Calculated properties

Calculations on a neutral N vacancy (next to 4 Al) in GaAl3N2As2 (Pm) (32-atom cell) with r²SCAN+SOC yield a density of states within about 0.4 eV of the Fermi energy of 0.102 states/eV per atom. Calculations on a Si_As center in As1 C2 Hf4 S1 (P-6m2) (site fraction 1/4) with PBEsol yield a density of states within about 0.4 eV of the Fermi energy of 0.358 states/eV per atom. Calculations on a F_O center (5-fold site) in Fe1 Mg6 O8 (Fm-3m) (site fraction 1/16) with LDA yield a density of states within about 0.4 eV of the Fermi energy of 0.274 states/eV per atom, a spin polarization near the Fermi level of -90.08 %, a total spin magnetic moment of the cell of 4.998 μ_B and a largest atomic spin magnetic moment of 2.715 μ_B. Calculations on an Ag_Cu center in Cu1 S4 Sn2 (I41/amd) (site fraction 1/4) with r2SCAN yield a density of states within about 0.4 eV of the Fermi energy of 0.382 states/eV per atom. Calculations on Co1 Mn1 Zn2 (Pmmm) with PBEsol yield a density of states within about 0.4 eV of the Fermi energy of 0.721 states/eV per atom, a spin polarization near the Fermi level of -50.73 % and a largest atomic spin magnetic moment of 2.982 μ_B. Calculations on a neutral Au_Sn center in Ag1 Au3 Sn1 (C2/c) (supercell of 30 atoms) with SG4 yield a density of states within about 0.4 eV of the Fermi energy of 0.302 states/eV per atom. Calculations on Te substituting for S in NiAs-type NbS (P63/mmc) (1 in 18) with optB88-vdW yield a density of states within about 0.4 eV of the Fermi energy of 0.645 states/eV per atom. Calculations on a neutral V_Ga center in Ga1 Rh1 Y1 (Pnma) (supercell of 24 atoms) with SG4 yield a density of states within about 0.4 eV of the Fermi energy of 0.615 states/eV per atom. With MS-B86bl, we obtain for a Lu_Sc center (next to 8 Sc and 4 Zr) in Mg1 Sc4 Zr1 (P4/mmm) (site fraction 1/16) a density of states within about 0.4 eV of the Fermi energy of 1.381 states/eV per atom. With BLYP, we obtain for Hf substituting for In in InBi (P4/nmm) (1 in 16) a density of states within about 0.4 eV of the Fermi energy of 0.326 states/eV per atom. Calculations on Al3 Ni1 Pt1 (P21/m) with r2SCAN yield a density of states within about 0.4 eV of the Fermi energy of 0.214 states/eV per atom. With HSE06, we obtain for a neutral V_O center in C1 N1 O2 Sc4 (I4/mmm) (supercell of 40 atoms) a density of states within about 0.4 eV of the Fermi energy of 0.173 states/eV per atom. With HSE06, we obtain for a Pb_Mg center in Au3 Cu1 Mg1 (C2/c) (site fraction 1/6) a density of states within about 0.4 eV of the Fermi energy of 0.236 states/eV per atom. Calculations on a neutral H interstitial in Pt8Cu (I4/mmm) (27-atom cell) with HSE06 yield a density of states within about 0.4 eV of the Fermi energy of 0.748 states/eV per atom. Calculations on rhombohedral elemental bismuth (R-3m) with rSCAN (remark: doubtful) yield a density of states within about 0.4 eV of the Fermi energy of 0.143 states/eV per atom. Calculations on a P_Te center in Pd5 Sc1 Te1 (P4/mmm) (site fraction 1/4) with r2SCAN yield a density of states within about 0.4 eV of the Fermi energy of 0.331 states/eV per atom. With SG4, we obtain for Zr2Zn3Ga3 (Pmmm) a density of states within about 0.4 eV of the Fermi energy of 0.264 states/eV per atom. Calculations on Ca1 La3 Pt8 (Cm) with vdW-DF-C09 yield a density of states within about 0.4 eV of the Fermi energy of 0.536 states/eV per atom. With HSE06, we obtain for a Cr_Ru center in P1 Ru1 Ta1 (Pnma) (site fraction 1/8) (remark: doubtful: the cell isn't fully relaxed) a density of states within about 0.4 eV of the Fermi energy of 0.290 states/eV per atom. With HSE06, we obtain for a neutral Ga_Mg center (next to 8 Mg and 4 Sn) in Ga1 Mg6 Sn1 (P4/mmm) (supercell of 32 atoms) a density of states within about 0.4 eV of the Fermi energy of 0.326 states/eV per atom. With r2SCAN, we obtain for Ba2 Sr2 Zn1 (I4/mmm) a density of states within about 0.4 eV of the Fermi energy of 1.097 states/eV per atom. Calculations on a neutral V_Al center in Al2 La1 Si2 (I4/mmm) (supercell of 45 atoms) with WC yield a density of states within about 0.4 eV of the Fermi energy of 0.471 states/eV per atom. With rev-vdW-DF2, we obtain for a neutral Ta_i center in Hf1 Se6 Ta1 Ti1 (P3m1) (supercell of 36 atoms) a density of states within about 0.4 eV of the Fermi energy of 0.450 states/eV per atom. With r2SCAN, we obtain for a neutral Ir-on-Y antisite in YIrSi (Pnma) (24-atom cell) a density of states within about 0.4 eV of the Fermi energy of 0.327 states/eV per atom. Calculations on a Ge_Al center (next to 2 Ir and 6 Rh) in Al6 Ir1 Rh5 (C2/m) (site fraction 1/18) with LDA yield a density of states within about 0.4 eV of the Fermi energy of 0.399 states/eV per atom. Calculations on Ga1 Hf1 Ni1 (P-62m) with PBEsol yield a density of states within about 0.4 eV of the Fermi energy of 0.415 states/eV per atom. With HSE06, we obtain for a neutral Zr_Pd center (site 2 of 2) in Pd3 Zr1 (I4/mmm) (supercell of 32 atoms) a density of states within about 0.4 eV of the Fermi energy of 0.314 states/eV per atom. Calculations on a neutral Ga_i center in Ba1 Ga1 Zn1 (P-6m2) (supercell of 24 atoms) with WC yield a density of states within about 0.4 eV of the Fermi energy of 0.702 states/eV per atom. Calculations on Pt4 Sr3 Zn4 (I-42m) with BEEF-vdW yield a density of states within about 0.4 eV of the Fermi energy of 0.347 states/eV per atom. Calculations on a neutral V_Pt center (site 1 of 3) in Mn1 Pt7 (I4/mmm) (supercell of 32 atoms) with HSE03 yield a density of states within about 0.4 eV of the Fermi energy of 0.798 states/eV per atom, a spin polarization near the Fermi level of -3.73 % and a largest atomic spin magnetic moment of 4.456 μ_B. With AM05, we obtain for P3 Sc4 Se1 (Pm-3m) a density of states within about 0.4 eV of the Fermi energy of 0.242 states/eV per atom. Calculations on a neutral In_i center in In5 Pt1 Zr1 (P4/mmm) (supercell of 28 atoms) with r²SCAN+SOC yield a density of states within about 0.4 eV of the Fermi energy of 0.450 states/eV per atom.